Simulation summary

crystal & symmetry & system & observed & method & remark & result \\
\hline
TiNbO4(100) & I-4m2 & 7.9 Å thick layer & - & WC & - & work function 3.78 eV \\
In2GaN3 & P63mc & S atom occupying a N lattice site (next to 1 Ga and 3 In), 1-in-18 replacement & - & PBEsol & - & computed gap between filled and empty levels 0.000 eV \\
AuCu3-type YSn3 & - & neutral antisite Y on the Sn sublattice, Y-rich limit, 32-atom supercell & - & revTPSS & doubtful: it includes the strain energy of another functional's geometry & formation energy -1.36 eV \\
Bi3Se4 & R-3m & - & - & PBE+D3(BJ) & - & density of states within about 0.4 eV of the Fermi level 0.338 states/eV per atom \\
AgPb & Pm-3m & - & - & EAM (force field) & - & shear modulus (Hill average) 10.60 GPa; Young's modulus (Hill average) 30.20 GPa; elastic constant C11 69.56 GPa; elastic constant C12 66.03 GPa; elastic constant C44 27.45 GPa; Poisson's ratio (Hill average) 0.425 \\
SbNiO3 & R3 & neutral Sb vacancy (site 1 of 2), simulation box of 40 atoms & - & r2SCAN+rVV10 & doubtful & net spin moment of the cell 0.098 μB; largest spin moment on one atom 1.633 μB \\
ordered Sn1.5Ge1.5N4 & Pm & neutral N vacancy (site 2 of 8), simulation box of 28 atoms & - & PBEsol & - & computed widest gap near the Fermi level 0.796 eV; computed gap between filled and empty levels 0.000 eV \\
RbYS2 & R-3m & - & - & HSE06@PBE & - & computed smallest direct gap 4.098 eV \\
ordered Cd0.5Hg0.5S0.5Se0.5(11-20) & P3m1 & 4.2 Å thick layer & - & LDA & - & electron affinity 4.15 eV \\
AlInGa4N6 & Cm & - & - & PBE & - & hole mass (harmonic mean over directions) 0.432 m_e; energy of mixing from AlIn5N6 and AlGa5N6 in the P31m structure 17.61 meV/atom \\
Sr2PbHfO6 & Fm-3m & - & - & optB88-vdW & - & volume 14.9 Å³/atom \\
SrZrAl2Ge2(010) & Imm2 & 4.2 Å thick layer & - & PBE & - & work function 3.44 eV \\
matlockite-type SrFCl(100) & - & 10.4 Å thick layer & - & HSE06@PBE & - & ionization potential 7.61 eV \\
ordered Si1.5Ge0.5C(010) & Cc & 15.1 Å thick layer & - & PBE & doubtful: it includes the strain energy of another functional's geometry & surface energy 1.26 J/m2 \\
ordered Al0.75In0.25N & P3m1 & - & - & PBE & - & formation energy -0.89 eV/atom \\
CsCl & - & (110) surface slab, approximately 14 Å thick & - & PBEsol & - & ionization potential 5.45 eV \\
B2NP & R3m & Si atom occupying a P lattice site, 1-in-7 replacement & - & PBE & doubtful: it includes the strain energy of another functional's geometry & substitution energy 1.93 eV \\
MnP-type NiSi(001) & - & 8.4 Å thick layer & - & MACE-MPA-0 (machine-learned potential) & - & surface energy 1.88 J/m2 \\
Sn2PtS3Se3 & Cm & isolated sheet, N = 2 layers & - & r2SCAN+rVV10 & - & cleavage energy 0.30 J/m2 \\
WSi2 & - & (110) surface slab, thickness ≈ 11 Å, Nb substituted for the outermost W & - & PBE & - & density of states within about 0.2 eV of the Fermi level 0.411 states/eV per atom \\
Pt3SiGe & Cmcm & - & - & MACE-MPA-0 (machine-learned potential) & - & shear modulus (Hill average) 55.50 GPa; Young's modulus (Hill average) 151.1 GPa; highest zone-centre vibration of the computed cell 334.4 cm⁻¹; energy of mixing from Pt3Ge2 and Pt3Si2 in the Cmcm structure -14.35 meV/atom; Poisson's ratio (Hill average) 0.362; longitudinal speed of sound in a polycrystal 4.229 km/s \\
half-Heusler MgCuSn(110) & - & 10.9 Å thick layer & - & PET-OMAD-S (machine-learned potential) & - & surface energy 0.95 J/m2 \\
Ta3Br4Cl4 & - & isolated sheet & - & PET-OMAD-S (machine-learned potential) & - & formation energy -1.16 eV/atom \\
MoSSe & - & neutral antisite Mo on the Se sublattice in a sheet, simulation box of 36 atoms & - & HSE06 & - & computed gap between filled and empty levels 1.372 eV; net spin moment of the cell 2 μB; largest spin moment on one atom 2.007 μB \\
K6Si2O7 & P21/c & - & - & r2SCAN & - & lattice constant a 6.443 Å; lattice constant b 8.879 Å; lattice constant c 10.86 Å \\
cubic BaCl2(111) & - & 16.7 Å thick layer & - & PBEsol & - & surface energy 0.20 J/m2 \\
rhombohedral Sb2Te3 & R-3m & - & - & r2SCAN+D3(BJ) & - & electron effective mass 0.11 m_e \\
wurtzite SiC(10-10) & - & H-terminated 13.4 Å slab & - & r2SCAN & - & ionization potential 5.11 eV \\
MnSi2(101) & I4/mcm & 9.0 Å thick layer & - & PW91 & doubtful & work function 4.68 eV \\
rock-salt MgO(001) & - & 12.7 Å thick layer & MgO (Fm-3m): electron affinity = 0.85 eV & PBE & - & electron affinity 1.62 eV \\
TaMoO4(001) & P21/c & 7.4 Å thick layer & - & PBEsol & - & work function 5.21 eV \\
ordered SnS1.75Se0.25 & Cm & - & - & SevenNet-l3i5+D3(BJ) (machine-learned potential) & - & volume 23.1 Å³/atom \\